Computed values

Within TM, the (110) surface of ZnNi2Sc in P4/mmm (11.0 Å slab) (remark: doubtful: it includes the strain energy of another functional's geometry) is found to have a γ_surf of 1.65 J m-2. Within r²SCAN, the (100) surface of CdK2GeSe4 in I-42m (11.9 Å slab) is found to have a γ_surf of 0.25 J m-2. The (110) surface of Pt5V4Ti in P4/mmm (7.6 Å slab) was studied in MS1 (remark: doubtful: it includes the strain energy of another functional's geometry), where its γ_surf equals 2.86 J m-2. The (11-20) surface of Ni2Co4Ir in R3m (6.3 Å slab) was studied in PBEsol, where its γ_surf equals 2.70 J m-2. The (100) surface of ordered CsCl0.75Br0.25 in I4/mmm (3.5 Å slab) was studied in HSE06, where its γ_surf equals 0.10 J m-2. Within PET-OMat-S (machine-learned potential), the (001) surface of Al8RhIr2 in Immm (11.4 Å slab) is found to have a γ_surf of 1.69 J m-2. Within r2SCAN+D3(BJ)-ATM, the (100) surface of Al2Cu4Ag in I4/mmm (6.0 Å slab) (remark: doubtful: it includes the strain energy of another functional's geometry) is found to have a γ_surf of 1.86 J m-2. The (001) surface of NiB in Pnma (11.8 Å slab) was studied in PET-OMat-S (machine-learned potential), where its γ_surf equals 1.73 J m-2. The (110) surface of Ta3W2Ru in P4/mmm (6.8 Å film) was studied in HSE06 (remark: doubtful: it includes the strain energy of another functional's geometry), where its γ_surf equals 3.33 J m-2. Within MS0, the (010) surface of CsAsH in C2/m (5.6 Å slab) (remark: doubtful: it includes the strain energy of another functional's geometry) is found to have a γ_surf of 0.25 J m-2. The (001) surface of Sc2O in I41/amd (12.0 Å film) was studied in HSE12s (remark: doubtful: it includes the strain energy of another functional's geometry), where its γ_surf equals 1.17 J m-2. The (010) surface of Al2Zn2Au5 in C2/m (4.4 Å slab) was studied in r²SCAN, where its γ_surf equals 0.83 J m-2. The (100) surface of Pt4Si in P4/nmm (3.9 Å slab) was studied in r²SCAN, where its γ_surf equals 1.81 J m-2. The (10-10) surface of AlZnAg2Y4 in R-3m (5.8 Å slab) was studied in BEEF-vdW (remark: doubtful: it includes the strain energy of another functional's geometry), where its γ_surf equals 1.20 J m-2. The (001) surface of MnTa2 in I4/mmm (14.5 Å slab) was studied in HSE06 (remark: doubtful: it includes the strain energy of another functional's geometry), where its γ_surf equals 3.43 J m-2. The (10-10) surface of AlAgSe2 in R-3m (5.4 Å slab) was studied in PBEsol, where its γ_surf equals 0.72 J m-2.